DFT results

| compound | method | remark | ΔE_seg (reference: same defect in bulk TiN, negative = segregation favored) [eV] |
|---|---|---|---|
| diffusion of the pair of substitutional Al and a vacancy on Ti sites along the Σ3 (112)[1-10] symmetric tilt grain boundary in rock-salt TiN | r²SCAN | not checked against measurements | -0.56 |